Computed values

splitting of an adsorbed NHNH molecule into 2 NH adspecies on Rh(100); rev-vdW-DF2 (remark: not checked against measurements); Δ_rE for separately adsorbed species -1.05 eV
amorphous Ga-Zn oxide (Ga:Zn = 5:1), Ga atom (bonded to 5 O; 3.38 Å from the defect) at an O vacancy (charge +2; the missing O was bonded to 2 Ga and 1 Zn; nearest metals Ga at 1.6 Å, Ga at 2.4 Å, Zn at 2.8 Å, Ga at 3.4 Å and Ga at 3.6 Å); LAK on r2SCAN geometries (remark: such values missed their lab check; a learned potential made the glass); ⁷¹Ga QCC (C_Q) 5.7 MHz
V_O+H complex in a-InTiO with In:Ti = 5:1, Fermi level at the conduction band minimum (CBM), statistics over 10 possible electron trap sites; HSE06 (relaxed in HSE06) (remark: a learned potential made the glass; not checked against measurements; single trapped electrons weren't searched, and may be lower in hybrids); fraction of sites with stable charge state +1 100 %
a-GaZnO (Ga:Zn = 2:1), Zn atom (bonded to 4 O; 3.32 Å from the defect) at an O vacancy with one H 3.4 Å away (charge +1; as H on metal; the missing O was bonded to 2 Ga and 1 Zn; the metals nearest to the vacant site are Ga at 1.7 Å, Ga at 2.0 Å, Zn at 2.1 Å, Ga at 3.3 Å and Zn at 3.4 Å); LAK on r2SCAN geometries (remark: such values missed their lab check; a learned potential made the glass); QCC C_Q for Zn-67 -16.9 MHz
Ge, In_Ge-V_Ge pair, lowest-energy structure taken separately for each charge; HSE06 (remark: the spin is unsure); defect relaxation volume in charge state -1 at E_F = E_VBM -16.0 Å^3; V_rel (q = -1, E_F = CBM) -24.1 Å^3; change in formation energy per unit tensile biaxial strain in the (001) plane for charge state -1 with the Fermi level at the valence band maximum 94 meV/%; strain sensitivity of the defect formation energy under [110] uniaxial tensile stress, signed minimum over orientations (q = -1, Fermi level at VBM) -7 meV/%; upper limit over orientations of the formation energy vs. tensile strain slope, uniaxial stress along [110], charge -1, Fermi energy at the valence band edge 99 meV/%
AlN, Sb_N, net magnetization 3 μB (q = +3), 2 μB (q = +2); HSE06 (remark: the spin is unsure; such values missed their lab check); structural relaxation energy of the q = +3 state from the atomic positions of the q = +2 state 0.64 eV; Huang-Rhys parameter for charge state +3, from the relaxed geometry of charge state +2 13; effective vibrational quantum ħΩ at charge +3 along the generalized coordinate Q between charge states +3 and +2 41 meV; structural relaxation energy of the q = +2 state from the atomic positions of the q = +3 state 0.70 eV; Huang-Rhys parameter for charge state +2, from the relaxed geometry of charge state +3 13; effective vibrational quantum ħΩ at charge +2 along the generalized coordinate Q between charge states +3 and +2 44 meV
monoclinic HfO₂ (space group P2₁/c, monoclinic), Ba_Hf-Zr_Hf pair, charge -1, spin 1/2, about C1 symmetry, nucleus: O with 1 O at 2.04 Å and 4 Hf at 2.12 to 2.74 Å, with the most spin; PBEsol on HSE06 geometries (remark: this charge is never the stable one); Fermi contact hyperfine coupling a_iso of ¹⁷O -63.2 MHz; anisotropic part b of the ¹⁷O hyperfine interaction (A∥ = a_iso + 2b) -74.4 MHz; ¹⁷O NQCC -6.20 MHz; N↑ − N↓ in the atom's Voronoi cell 0.466 electrons
CoCl₂ on the Al/Co-terminated (110) surface of CoAl at an initial Cl coverage of 6.6 atoms nm⁻², 0.91 nm² surface supercell; rev-vdW-DF2; Bader charge on the adsorbate (net) -0.74 e; change in work function due to adsorption 0.38 eV; maximum harmonic vibrational wavenumber of the adsorbate 405 cm-1
parallel GaS bilayer in AbbA AbbA stacking, ε_biaxial = -4%, registry given bottom first, anions in caps; LDA (remark: not checked against measurements); energy difference ΔE from the AbbA BccB stacking order 41.93 meV per unit cell; vdW gap d_vdW (atomic plane to atomic plane) 3.695 Å
the reaction Al(CH3)2Cl* → Al(CH3)Cl* + CH3* on Al/Ru-terminated RuAl(110); optB88-vdW//rev-vdW-DF2 (remark: the same calculation in rev-vdW-DF2 missed its lab check; it probably has a faster way to split); forward barrier E_a,fwd, referenced to the adsorbed reactant 0.11 eV; transition-state energy relative to the gas-phase reactant -1.78 eV
Si–N bond-breaking reaction between H₃PO₄ and Si(NH₂)₂(OH)-NHSiH₃ (silicon nitride in the cluster approximation) under aqueous conditions, 1 extra explicit H2O, 1 M etchant, associative mechanism; ωB97M-V/SMD//B3LYP-D4 (remark: this method missed its lab check; no saddle was found, so a constrained structure stands in for it); electronic energy of the fourth saddle point (Si–N dissociation step) relative to the separated-reactant asymptote -100.9 kJ/mol
silylation Ta((CH₃)₃CN)(N(CH₃)₂)3 + SiH₂Cl₂ → Ta((CH₃)₃CN)(N(CH₃)₂)2(SiHCl₂) + HN(CH₃)₂ in the gas phase; ωB97M-V//ωB97X-D3(BJ) (remark: not checked against measurements); Δ_rH(298 K) 57.5 kJ/mol; Gibbs free energy of reaction at 100 °C and 1 bar 49.9 kJ/mol; Gibbs free energy of reaction at 200 °C and 1 bar 48.7 kJ/mol; Gibbs free energy of reaction at 300 °C and 1 bar 47.7 kJ/mol; Gibbs free energy of reaction at 400 °C and 1 bar 46.8 kJ/mol
aluminum on the zirconium site near the interface of a-ZrO₂ on a-Al₂O₃, 2.7 Å into the amorphous ZrO2 from interface 1, at a site bonded to 8 O, Fermi level at the VBM of amorphous ZrO2, against fcc Al and hcp Zr; r2SCAN (remark: one site in one model; not checked against measurements); defect formation energy in charge state 0 4.43 eV
a-InZnO (In:Zn = 1:2), metal atom (of those within 4 Å) whose 1s level changes most at interstitial H (charge +1); HSE06 ΔSCF on r2SCAN geometries (remark: not checked against measurements; a learned potential made the glass; some sites aren't minima in HSE06; some sites include a lasting rearrangement of the glass); dispersion (1 s.d.) of zinc 2p core-level shifts among the 21 such sites occupied by zinc 0.24 eV
amorphous InGaZnO_x (In/Ga/Zn molar ratio 1/3/6), O atom (bonded to 3 Ga at 1.86 to 1.89 Å), defect-free, melt-quenched sample 7; LAK on r2SCAN geometries (remark: such values missed their lab check; a learned potential made the glass); ¹⁷O QCC (C_Q) 5.15 MHz
Ge4Se3S (space group P-1), Ga on Ge's site, an ordered alloy, on the 2i site with 1 S + 2 Se neighbours at a mean 2.53 Å; r2SCAN+rVV10; Bader charge of the Ga atom in charge state +1 1.06 e; Bader charge of the Ga atom in charge state 0 0.77 e; Bader charge of the Ga atom in charge state -1 0.57 e